Computed values

Cu [No. 225], complex of two silicon atoms replacing two copper atoms, supercell size 108 sites, actual separation 5.08 Å, lattice-site separation 5.05 Å, 1 shared neighboring host atom; r2SCAN (remark: this method missed its lab check on indium's pairs in Cu and Ag; may not be converged with the k-mesh); Eb (positive if bound) 0.007 eV